* hydroxylated α-cristobalite SiO2(101) with 4.9 single silanols per nm², etch step (*NH)3SiF + HF(g) + NH3(g) → (*NH)2SiF2 + *NH2 + NH3(g) (HF breaking the Si-N back bond, with NH3 as the proton's relay; NH in place of three of the site's O neighbours), 1.63 nm² cell: ωB97M-V//r2SCAN+rVV10 with a CCSD(T) cluster correction (remark: not checked against measurements; a proton is already shared or passed in the adsorbed state) E_coads of both molecules before reaction (negative if bound) -1.29 eV
* β-Si3N4(10-10) with NH2 and NH coverages of 4.5 and 4.5 nm⁻², etch step (*N)2SiF2 + HF(g) + H2O(g) → (*N)SiF3 + *NH + H2O(g) (HF breaking the Si-N back bond, with H2O as the proton's relay; once the site has reacted with 1 HF), 1.32 nm² cell: HSE06-D3(BJ)//r2SCAN+rVV10 (remark: not checked against measurements) E_coads (both molecules before reaction, negative when bound) -1.43 eV, reaction energy from separated reactants to separated products -1.07 eV, reaction energy before product desorption (relative to isolated reactants) -1.66 eV, desorption energy E_des of the volatile product 0.58 eV